Within GGA-PBE, orthorhombic BaCaSn2O6 [Imm2, #44] (at the lattice parameters of BaCaTi2O6) is found to have a mean distance to the nearest neighbour of 2.122 Å and a mean distance from the Sn site to its 6 nearest neighbours of 2.052 Å. Within r²SCAN, GeTiO4 [P321] (on the lattice of GeSiO4) is found to have a mean distance to the nearest neighbour of 1.738 Å and a mean distance from the Ti site to its 4 nearest neighbours of 1.783 Å. orthorhombic Ti2N2O [Cmc21, #36] (+1.2% shear deformation between [100] and [001]) was studied in GGA-PBE, where its mean distance to the nearest neighbour equals 1.859 Å, its shortest distance from Ti to its first shell of neighbours equals 1.826 Å and its longest distance from Ti to its first shell of neighbours equals 1.932 Å. Within GGA-PBEsol, Chevrel-phase NaMo6Se8 (biaxially strained by +3% in the (10-10) plane, cell otherwise fixed) is found to have a mean distance to the nearest neighbour of 2.563 Å, a shortest distance from Se to its first shell of neighbours of 2.500 Å and a longest distance from Se to its first shell of neighbours of 2.917 Å. A sheet of In2Ga2Se3Te (+0.75% equibiaxial in-plane strain) was studied in GGA-PBEsol, where its mean distance to the nearest neighbour equals 2.531 Å, its height between the outermost atoms equals 5.281 Å, its shortest distance from Te to its first shell of neighbours equals 2.631 Å and its longest distance from Te to its first shell of neighbours equals 2.798 Å. YLuSe2F2 [R-3m] (+1.6% biaxial strain in the (0001) plane, other dimensions held) was studied in GGA-PBE, where its mean distance to the nearest neighbour equals 2.606 Å, its shortest distance from F to its first shell of neighbours equals 2.385 Å and its longest distance from F to its first shell of neighbours equals 2.436 Å. orthorhombic ZnGeN2 [Pna21, #33] (+4.5% shear deformation between [001] and [010]) was studied in GGA-PBEsol, where its mean distance to the nearest neighbour equals 1.899 Å, its shortest distance from N to its first shell of neighbours equals 1.848 Å and its longest distance from N to its first shell of neighbours equals 2.042 Å. Within GGA-PBEsol, tetragonal YTaO4 [P-4m2, #115] (at the lattice parameters of TiTaO4) is found to have a mean distance to the nearest neighbour of 2.082 Å and a mean distance from the Y site to its 4 nearest neighbours of 2.156 Å.